FeO6Si2V in P2_1/c by r2SCAN+U -> shear modulus μ 60 GPa, Young's modulus 153 GPa